First-principles data

Within HSE06 (partly with r²SCAN force constants) + T-matrix and Boltzmann transport, a Li atom occupying a Si lattice site ($\mathrm{Li_{Si}}$) in 3C-CSi (F-43m) (q = -1, S = 2/2, without phonon–carrier scattering, n$_{def}$ = 1×10²⁰ cm⁻³) (remark: the same calculation in r2SCAN missed its lab check on dopants that give free carriers; the defect's scattering is probably a little low; leaves out scattering by the defect's spin or reorientation; rough, as its electronic state depends on the k-points) is found to have an average phonon-defect scattering rate at 2 THz of 0.50 ns⁻¹, an average phonon-defect scattering rate at 3 THz of 2.7 ns⁻¹, an average phonon-defect scattering rate at 4 THz of 9.3 ns⁻¹, an average phonon-defect scattering rate at 6 THz of 61 ns⁻¹, an average phonon-defect scattering rate at 8 THz of 150 ns⁻¹ and an average phonon-defect scattering rate at 12 THz of 100 ns⁻¹.
The Na interstitial ($\mathrm{Na_{i}}$) in alpha-GaN (defect charge +1, concentration 1e20 cm⁻³, carrier-phonon scattering not included) was studied in PBEsol (partly with r²SCAN force constants) + T-matrix and Boltzmann transport (remark: the same calculation in r2SCAN missed its lab check on dopants that give free carriers; the defect's scattering is probably a little low), where its average phonon-defect scattering rate at 1 THz equals 0.040 ns⁻¹, its average phonon-defect scattering rate at 1.5 THz equals 0.22 ns⁻¹, its average phonon-defect scattering rate at 2 THz equals 0.72 ns⁻¹, its average phonon-defect scattering rate at 3 THz equals 4.9 ns⁻¹, its average phonon-defect scattering rate at 4 THz equals 57 ns⁻¹ and its average phonon-defect scattering rate at 6 THz equals 91 ns⁻¹.
Within PBEsol (partly with r²SCAN force constants) + T-matrix and Boltzmann transport, H on Sb's site in zinc-blende GaSb (F-43m) (neutral, H relaxed off the site, like an interstitial beside a vacancy, 1e20 defects/cm³) (remark: the same calculation in r2SCAN missed its lab check; from a small supercell, whose images affect the defect strongly; the host's gap nearly or wholly closes in this functional; rough, as an atom is too loosely held to be harmonic) is found to have an average phonon-defect scattering rate at 0.5 THz of 2.7 ns⁻¹, an average phonon-defect scattering rate at 1 THz of 110 ns⁻¹, an average phonon-defect scattering rate at 1.5 THz of 89 ns⁻¹, an average phonon-defect scattering rate at 2 THz of 110 ns⁻¹ and an average phonon-defect scattering rate at 3 THz of 160 ns⁻¹.
Within r²SCAN + T-matrix and Boltzmann transport, Ni on Ga's site in β-Ga2O3 (C2/m) (octahedral Ga site, charge +1, no free-carrier scattering, 1e20 defects/cm³) (remark: this method missed its lab check on dopants that give free carriers; the defect's scattering is probably a little low; the change in the bonds probably reaches beyond the atoms calculated) is found to have an average phonon-defect scattering rate at 1.5 THz of 0.66 ns⁻¹, an average phonon-defect scattering rate at 2 THz of 2.5 ns⁻¹, an average phonon-defect scattering rate at 3 THz of 9.6 ns⁻¹, an average phonon-defect scattering rate at 4 THz of 34 ns⁻¹ and an average phonon-defect scattering rate at 6 THz of 62 ns⁻¹.
Cr on Zn's site in ZnInGaO4 (R3m) (ordered model, charge +2, 2 unpaired electrons, no free-carrier scattering, 1e20 defects/cm³) was studied in r²SCAN + T-matrix and Boltzmann transport (remark: this method missed its lab check on dopants that give free carriers; the defect's scattering is probably a little low; leaves out scattering by the defect's spin or reorientation; the real, disordered material conducts heat much less well), where its average phonon-defect scattering rate at 0.5 THz equals 0.016 ns⁻¹ and its average phonon-defect scattering rate at 1.5 THz equals 3.3 ns⁻¹.
The C interstitial ($\mathrm{C_{i}}$) in wurtzite OZn (P6$_3$mc) (charge state +1, 1 unpaired electron, free-carrier scattering neglected, defect concentration 1 × 10²⁰ cm⁻³) was studied in HSE06 (partly with r²SCAN force constants) + T-matrix and Boltzmann transport (remark: the same calculation in r2SCAN missed its lab check on dopants that give free carriers; the defect's scattering is probably a little low; leaves out scattering by the defect's spin or reorientation; from a small supercell, whose images affect the defect strongly; rough, as an atom is too loosely held to be harmonic), where its average phonon-defect scattering rate at 1.5 THz equals 4.1 ns⁻¹, its average phonon-defect scattering rate at 2 THz equals 32 ns⁻¹, its average phonon-defect scattering rate at 3 THz equals 77 ns⁻¹ and its average phonon-defect scattering rate at 4 THz equals 71 ns⁻¹.
The Cu interstitial ($\mathrm{Cu_{i}}$) in c-Si (1 × 10²⁰ cm⁻³ neutral defects, each with 1 unpaired spin) was studied in HSE06 (partly with r²SCAN force constants) + T-matrix and Boltzmann transport (remark: the same calculation in r2SCAN missed its lab check; leaves out scattering by the defect's spin or reorientation), where its average phonon-defect scattering rate at 1 THz equals 0.30 ns⁻¹, its average phonon-defect scattering rate at 1.5 THz equals 4.7 ns⁻¹, its average phonon-defect scattering rate at 2 THz equals 450 ns⁻¹, its average phonon-defect scattering rate at 3 THz equals 28 ns⁻¹, its average phonon-defect scattering rate at 4 THz equals 57 ns⁻¹ and its average phonon-defect scattering rate at 6 THz equals 72 ns⁻¹.
The H interstitial ($\mathrm{H_{i}}$) in zinc-blende SeZn (defect charge +1, concentration 1e20 cm⁻³, carrier-phonon scattering not included) was studied in HSE06 (partly with r²SCAN force constants) + T-matrix and Boltzmann transport (remark: the same calculation in r2SCAN missed its lab check on dopants that give free carriers; the defect's scattering is probably a little low; rough, as an atom is too loosely held to be harmonic), where its average phonon-defect scattering rate at 0.5 THz equals 0.53 ns⁻¹, its average phonon-defect scattering rate at 1 THz equals 30 ns⁻¹, its average phonon-defect scattering rate at 1.5 THz equals 79 ns⁻¹, its average phonon-defect scattering rate at 2 THz equals 50 ns⁻¹ and its average phonon-defect scattering rate at 3 THz equals 43 ns⁻¹.
An As atom occupying an O lattice site ($\mathrm{As_{O}}$) in rutile O$_2$Sn (1×10²⁰ cm⁻³ defects in the +3 charge state, As displaced on relaxation into an interstitial–vacancy-like pair, without phonon–carrier scattering) was studied in HSE06 (partly with r²SCAN force constants) + T-matrix and Boltzmann transport (remark: the same calculation in r2SCAN missed its lab check on dopants that give free carriers; the defect's scattering is probably a little low), where its average phonon-defect scattering rate at 1.5 THz equals 16 ns⁻¹, its average phonon-defect scattering rate at 2 THz equals 170 ns⁻¹, its average phonon-defect scattering rate at 3 THz equals 200 ns⁻¹, its average phonon-defect scattering rate at 4 THz equals 160 ns⁻¹, its average phonon-defect scattering rate at 6 THz equals 180 ns⁻¹ and its average phonon-defect scattering rate at 8 THz equals 180 ns⁻¹.
Within r²SCAN + T-matrix and Boltzmann transport, a Fe atom occupying an Al lattice site ($\mathrm{Fe_{Al}}$) in B3 AlSb (neutral defect with 5 unpaired electrons, concentration 1 × 10²⁰ cm⁻³) (remark: this method missed its lab check; leaves out scattering by the defect's spin or reorientation) is found to have an average phonon-defect scattering rate at 0.5 THz of 0.037 ns⁻¹, an average phonon-defect scattering rate at 1 THz of 0.73 ns⁻¹, an average phonon-defect scattering rate at 1.5 THz of 7.8 ns⁻¹, an average phonon-defect scattering rate at 2 THz of 25 ns⁻¹ and an average phonon-defect scattering rate at 3 THz of 32 ns⁻¹.
Within HSE06 (partly with r²SCAN force constants) + T-matrix and Boltzmann transport, a Mg atom occupying a Si lattice site ($\mathrm{Mg_{Si}}$) in zinc-blende GeSi (ordered host lattice, charge-neutral defect with 2 unpaired electron spins, N$_{defect}$ = 1 x 10^20 cm^-3) (remark: the same calculation in r2SCAN missed its lab check; leaves out scattering by the defect's spin or reorientation; the change in the bonds probably reaches beyond the atoms calculated; rough, as its electronic state depends on the k-points; the real, disordered material conducts heat much less well) is found to have an average phonon-defect scattering rate at 0.5 THz of 0.046 ns⁻¹, an average phonon-defect scattering rate at 1 THz of 0.85 ns⁻¹, an average phonon-defect scattering rate at 1.5 THz of 6.7 ns⁻¹, an average phonon-defect scattering rate at 2 THz of 160 ns⁻¹, an average phonon-defect scattering rate at 3 THz of 100 ns⁻¹ and an average phonon-defect scattering rate at 4 THz of 83 ns⁻¹.
Within r²SCAN + T-matrix and Boltzmann transport, the Fe interstitial ($\mathrm{Fe_{i}}$) in cubic AsB (F-43m) (q = +1, S = 3/2, without phonon–carrier scattering, n$_{def}$ = 1×10²⁰ cm⁻³) (remark: this method missed its lab check on dopants that give free carriers; leaves out scattering by the defect's spin or reorientation; rough, as its electronic state depends on the k-points) is found to have an average phonon-defect scattering rate at 1.5 THz of 0.30 ns⁻¹, an average phonon-defect scattering rate at 2 THz of 1.1 ns⁻¹, an average phonon-defect scattering rate at 3 THz of 9.7 ns⁻¹, an average phonon-defect scattering rate at 4 THz of 93 ns⁻¹, an average phonon-defect scattering rate at 6 THz of 81 ns⁻¹ and an average phonon-defect scattering rate at 8 THz of 60 ns⁻¹.
Within HSE06 (partly with r²SCAN force constants) + T-matrix and Boltzmann transport, the F interstitial ($\mathrm{F_{i}}$) in diamond (C) (defect charge -1, concentration 1e20 cm⁻³, carrier-phonon scattering not included) (remark: the same calculation in r2SCAN missed its lab check on dopants that give free carriers; from a small supercell, whose images affect the defect strongly; rough, as an atom is too loosely held to be harmonic) is found to have an average phonon-defect scattering rate at 4 THz of 2.1 ns⁻¹, an average phonon-defect scattering rate at 6 THz of 0.95 ns⁻¹, an average phonon-defect scattering rate at 8 THz of 2.2 ns⁻¹, an average phonon-defect scattering rate at 12 THz of 12 ns⁻¹, an average phonon-defect scattering rate at 16 THz of 77 ns⁻¹ and an average phonon-defect scattering rate at 24 THz of 110 ns⁻¹.
Pd on Al's site in wurtzite AlN (P63mc) (charge -3, no free-carrier scattering, 1e20 defects/cm³) was studied in PBEsol (partly with r²SCAN force constants) + T-matrix and Boltzmann transport (remark: the same calculation in r2SCAN missed its lab check on dopants that give free carriers; the defect's scattering is probably a little low; from a small supercell, whose images affect the defect strongly; rough, as an atom is too loosely held to be harmonic), where its average phonon-defect scattering rate at 2 THz equals 3.2 ns⁻¹, its average phonon-defect scattering rate at 3 THz equals 97 ns⁻¹, its average phonon-defect scattering rate at 4 THz equals 75 ns⁻¹, its average phonon-defect scattering rate at 6 THz equals 230 ns⁻¹, its average phonon-defect scattering rate at 8 THz equals 200 ns⁻¹ and its average phonon-defect scattering rate at 12 THz equals 180 ns⁻¹.
A Fe atom occupying a Zr lattice site ($\mathrm{Fe_{Zr}}$) in m-O$_2$Zr (q = -1, S = 5/2, without phonon–carrier scattering, n$_{def}$ = 1×10²⁰ cm⁻³) was studied in PBEsol (partly with r²SCAN force constants) + T-matrix and Boltzmann transport (remark: the same calculation in r2SCAN missed its lab check on dopants that give free carriers; the defect's scattering is probably a little low; leaves out scattering by the defect's spin or reorientation; the host's anharmonic force constants fit less well than usual), where its average phonon-defect scattering rate at 1.5 THz equals 3.2 ns⁻¹, its average phonon-defect scattering rate at 2 THz equals 13 ns⁻¹, its average phonon-defect scattering rate at 3 THz equals 77 ns⁻¹, its average phonon-defect scattering rate at 4 THz equals 70 ns⁻¹, its average phonon-defect scattering rate at 6 THz equals 68 ns⁻¹ and its average phonon-defect scattering rate at 8 THz equals 85 ns⁻¹.